DFT results

[DFT (PBEsol)] RuCu2 (No. 63): V/N = 12.2 Å³ per atom
[r2SCAN meta-GGA] PbBe4SSe4 (No. 119): ΔEf = -0.79 eV per atom
[HSE03] L12 TiAl3 (Pm-3m), -0.5% biaxial strain in the (001) plane: N(E) within ~0.2 eV of EF = 0.517 states/eV per atom, Fermi-surface average of vF = 5.598 10⁵ m/s, energy relative to the unstrained structure = 0.507 meV atom⁻¹, mean in-plane normal stress in the tension-positive convention = -1.121 GPa
[DFT (PBEsol)] Al5As2Sb3 (No. 119), +2% biaxial strain in the (001) plane: calculated lowest direct band-gap energy E_dir = 0.634 eV
[DFT (PBEsol)] KHF2 (No. 166): ΔEf = -2.33 eV per atom; vs experiment: KHF2 (I4/mcm): formation enthalpy -222.6 kcal/mol (298 K)
[HSE06 hybrid DFT] AuInTe4 (C2/m), +1.5% biaxial strain in the (001) plane (remark: without LO-TO splitting): highest-frequency Γ mode without LO–TO splitting = 186 cm^-1
[DFT-LDA] Ti2PtPdIn2 (No. 187): V/N = 16.5 Å³ per atom
[r2SCAN meta-GGA] HfSiGe2O8 (Cmmm), on the lattice of HfTiGe2O8: mean nearest-neighbour distance = 1.884 Å, average nearest-neighbor distance at the 6-coordinate Si site = 1.856 Å
[HISS+SOC] Na2Ga2OSe3 (No. 5), -1% uniaxial strain along [010]: calculated lowest direct band-gap energy E_dir = 3.449 eV
[HSE06 hybrid DFT] Si5C (No. 156), -0.8% biaxial strain in the (0001) plane: V/N = 16.4 Å³ per atom
[rVV10] AsOF (Pna21) (remark: doubtful: it relaxed to a cell whose proportions differ from the given one's by over 8%): lowest zone-center optical phonon frequency (negative if imaginary) = 54.71 cm^-1
[DD-PBE0] Sc2InN3 (No. 164), +0.5% uniaxial strain along [0001]: calculated lowest direct band-gap energy E_dir = 2.830 eV